Computed values

Ru4PtNi in Pm, Amm2 order; hybrid DFT (HSE06); near-Fermi-level density of states (DOS, window half-width ≈ 0.4 eV): 0.828 states/eV per atom